Computed values

Within PBEsol, TaTiO4(110) [I4_1md] (7.1 Å film) (remark: doubtful) is found to have a density of states within about 0.2 eV of the Fermi level of 0.253 states/eV per atom.

ordered Zr0.25Ti0.75N(010) [C2/m] (4.6 Å film) was studied in PBE, where its density of states within about 0.2 eV of the Fermi level equals 0.557 states/eV per atom.

Within PBE, the (100) surface of Au3CuSn4 [C2/m] (16.5 Å film) is found to have a density of states within about 0.2 eV of the Fermi level of 0.465 states/eV per atom.

FeNi(010) [Cmmm] (5.4 Å film) was studied in PBE, where its density of states within about 0.2 eV of the Fermi level equals 1.051 states/eV per atom, its spin polarisation near the Fermi level equals -65.57 % and its largest spin moment on one atom equals 2.974 μB.

Within AM05, PtHfSi2(100) [Pmn2_1] (4.1 Å film) is found to have a density of states within about 0.2 eV of the Fermi level of 0.422 states/eV per atom.

Within PBEsol, a slab model of the (0001) surface of Co2Fe (about 12 Å thick ({111} on the underlying cubic axes), with Ir for the outermost Co) is found to have a density of states within about 0.2 eV of the Fermi level of 1.350 states/eV per atom and a largest spin moment on one atom of 2.004 μB.

Within PBEsol, ThCr2Si2-type Ni2BaAs2(101) (7.7 Å film) is found to have a density of states within about 0.2 eV of the Fermi level of 0.675 states/eV per atom.

GdC2 [I4/mmm] was studied in PBEsol (remark: not the ground state), where its density of states within about 0.2 eV of the Fermi level equals 0.337 states/eV per atom, its mean Fermi velocity equals 6.799 10⁵ m/s, its spin polarisation near the Fermi level equals -29.72 % and its largest spin moment on one atom equals 6.736 μB.